crystal & system & method & remark & ΔE_seg, most stable site, referenced to the like site in bulk CoSi₂ (negative for binding) [eV] \\
\hline
fluorite CoSi₂ Σ5 (310)[001] symmetric tilt grain boundary with Mn replacing Si & 1.12 solute atoms/nm² & r²SCAN & not checked against measurements; a lower structure may exist & -0.99 \\